Computed values

Compound, Space group, System, Theory, E_strain [meV/atom], "Average in-plane normal stress (+ tensile, − compressive) [GPa]"
Al2NP, R3m, (0001) in-plane biaxial strain of -4.5%, N12, 36.01, -7.652